Crystal	Symmetry	Functional	Shear elastic modulus [GPa]	Elastic modulus (E) [GPa]
Sc2SiI2	R-3m	r²SCAN	13	32
AgSbTe	C2/m	r2SCAN+rVV10	17	43
Mg2HgTe3	Cmc2_1	r²SCAN	13	35
Bi4InSe7	P-3m1	r2SCAN+rVV10	14	37
Pr12MgNi6	Im-3	r²SCAN	18	48
YbC6	P6_3/mmc	r²SCAN	117	289
Mg2CdZn2Se5	Cmc21	r2SCAN+rVV10	20	53
AlSe	P63/mmc	r2SCAN+rVV10	18	46
Fe2Co2Al	R-3m	r²SCAN	106	265
LaNiZn11	C2/m	r²SCAN	45	117
Zr5Sb3O	P63/mcm	GGA-PBEsol	64	165
chalcopyrite-type zinc tin phosphide	-	r²SCAN	44	109